With RPBE-D3//r2SCAN+rVV10, we obtain for the InCl3/monoclinic ZrO2(-111) adsorption system, bare surface (associative (non-dissociative) adsorption at 0.75 nm⁻²) (remark: not checked against measurements; counts from the monomer, though the vapour can be largely dimers) a ΔE_ads (negative means binding) of -2.24 eV.